Calculated properties

amorphous InGaZnO4, Zn atom (neighbours O at 1.88, 1.91, 1.98 and 2.06 Å; nearest metal In at 2.92 Å; 2.21 Å from the defect) at interstitial H (charge +1; as a hydroxyl; nearest metals Zn at 2.2 Å, In at 2.5 Å, In at 2.6 Å, Ga at 2.6 Å and In at 2.7 Å) / DFT-r2SCAN (remark: such values missed their lab check; a learned potential made the glass) / ⁶⁷Zn NMR quadrupolar coupling parameter C_Q: -26.3 MHz / quadrupolar asymmetry parameter η$_{Q}$: 0.65